[PBEsol] CoFe7 in Fmmm, #69, (110) slab, t_film = 7.9 Å (remark: doubtful): mean nearest-neighbour distance = 2.380 Å, geometric slab thickness excluding atomic radii = 5.995 Å, minimum nearest-neighbour distance = 2.354 Å
[MACE-MPA-0 (machine-learned potential)] TaLi2O3 in C2/m, #12, neutral vacant O site (VO) (site 1 of 2), 36-atom supercell, elemental reference states: ΔE_f = 5.81 eV
[HSEsol] Zr4Mg3 in I4/mmm, #139, (101) slab, t_film = 9.1 Å: work function = 3.36 eV
[r²SCAN] Au3Na2KAs2 in R-3m, #166: polycrystalline shear modulus in the Voigt-Reuss-Hill approximation = 14.49 GPa, VRH-averaged elastic modulus E = 38.11 GPa, single-crystal elastic constant C11 = 51.63 GPa, single-crystal elastic constant C12 = 25.10 GPa, single-crystal elastic constant C13 = 23.51 GPa, single-crystal elastic constant C33 = 61.85 GPa
[PET-OMat-S+D3(BJ) (machine-learned potential)] Ga4Al2In2Te3SeS4 in Cm: volume = 26.0 A^3/atom
[r²SCAN] Nb3Bi in Pm-3n, Al substituting for Bi, 1 in 8: density of electronic states g(E) within roughly 0.4 eV on either side of the Fermi level = 0.833 states/eV per atom
[PBEsol] KHgTlTe in F-43m, (110) surface, 5.7 Å film (remark: doubtful: the cells may differ in a second way, such as a distortion that only some of them made, so their differences needn't come from the stated change): electron affinity (EA) = 2.56 eV
[r²SCAN] ordered Hg0.75Zn0.25Se in I-42m, #121, neutral vacant Hg site (VHg) (site 2 of 2), 32-atom supercell, elemental reference states: ΔE_f = 2.20 eV
[HSE06] ordered Ga0.75Al0.25As0.5Sb0.5 in Cm, #8, (010) slab, t_film = 6.3 Å: computed E_g^dir = 0.909 eV
[HSE06] Sn2PbCaO6 in Amm2, #38, neutral vacant O site (VO) (site 2 of 4), cell size N_atoms = 30: computed largest spacing between adjacent energy levels near the Fermi level = 2.474 eV, computed HOMO-LUMO energy gap ΔE_HL = 2.474 eV
[HLE16] CeCs2Cl6 in Fm-3m, #225, (111) slab, t_film = 12.2 Å: ionization potential (IP) = 8.68 eV
[r²SCAN] CaGa4 in I4/mmm: density of electronic states g(E) within roughly 0.4 eV on either side of the Fermi level = 0.221 states/eV per atom